Crystal	Space group	Functional	V/N [Å^3/atom]
Co3 Ge4 Zr2	Cmce, #64	r2SCAN	14.5
Au1 Na1 O2	Cmcm, #63	r2SCAN	14.6
ordered Hg<sub>0.25</sub>Cd<sub>0.75</sub>Te	P-43m, #215	r2SCAN+rVV10	34.6
Ag7 Pd1	Fm-3m, #225	r2SCAN	16.9
Hf4 Ir3 Mo1	I4/mmm, #139	r2SCAN	17.3
MoPd3	R-3m	r2SCAN	15.0
CaMgBi2	P4/nmm	r2SCAN+rVV10	29.4
Ba1 Bi1 Sb1	P2<sub>1</sub>/m, #11	vdW-DF-cx	34.8
Br3 Fe1 Tl1	Pnma, #62	r2SCAN+rVV10	27.3
La4Co	I41/amd	r2SCAN+rVV10	32.2
In2 K1 Se2	R-3m, #166	r2SCAN+rVV10	32.1
N4 Sc4 Zr1	I4/m, #87	PBEsol	12.6